Computed values

1. Y6Mg23Pt (Fm-3m): r2SCAN meta-GGA imaginary part of the interband dielectric function at 0.5 eV 113, imaginary part of the interband dielectric function at 0.75 eV 73, imaginary part of the interband dielectric function at 1 eV 55, imaginary part of the interband dielectric function at 1.25 eV 42, imaginary part of the interband dielectric function at 1.5 eV 24, imaginary part of the interband dielectric function at 2 eV 19
2. YHf2B6 (P6/mmm): r2SCAN meta-GGA imaginary part of the interband dielectric function at 0.5 eV 5.2, imaginary part of the interband dielectric function at 0.75 eV 8.1, imaginary part of the interband dielectric function at 1 eV 5.5, imaginary part of the interband dielectric function at 1.25 eV 6.9, imaginary part of the interband dielectric function at 1.5 eV 9.6, imaginary part of the interband dielectric function at 2 eV 13